Computed values

According to r²SCAN, Ca₄SbAsO (space group No. 107) has a net spin moment of 0.00 μ_B/atom.
According to r²SCAN, Al(TeO3)F (space group P3) has a net spin moment of 0.00 μ_B/atom.
According to r²SCAN, TcH (space group No. 194) has a net spin moment of 0.00 μ_B/atom.
According to r²SCAN, YPt₂In₇ (space group No. 139) has a net spin moment of 0.00 μ_B/atom.